Calculated properties

| Compound | Symmetry | System | Theory | Remark | Work function [eV] |
|---|---|---|---|---|---|
| IrO2 | P42/mnm | (100) surface, 4.5 Å film | LDA | - | 6.3 |
| Fe3PtNi3(100) surface | I4mm | film 5.1 angstroms in thickness | r²SCAN | doubtful: the cells may differ in a second way, such as a distortion that only some of them made, so their differences needn't come from the stated change | 4.4 |
| Mg2Y3Ag(110) surface | P4/mmm | film 10.4 angstroms in thickness | BLYP | - | 2.5 |
| Nb2Pt2Se3STe4 | - | 2D form | rSCAN | doubtful | 4.6 |